DFT-LDA run on orthorhombic GeSi₂O₆ in C222 (remark: doubtful) finished: directional harmonic mean hole mass ⟨1/m_h*⟩⁻¹ = 2.803 m₀